DFT results

We ran PBE+D3(BJ) on InS (space group P63mc) and found that its wavenumber of the lowest-lying optical phonon at the Brillouin zone centre (negative if imaginary) is 14.01 cm^-1.
When silver vanadium niobium oxide (Ag$_2$VNbO$_6$) (space group #225) is calculated with WC, the electron effective mass m* is 0.27 m_0.
We ran LDA on In2AlGaSSe3 (space group #156) (uniaxial strain ε = -1.6% along [1-100]) and found that its electron effective mass m* is 0.12 m_0.
We ran SevenNet-l3i5 (machine-learned potential) on monoclinic hafnium oxide and found that its energy relative to the fluorite phase is -84.91 meV/atom.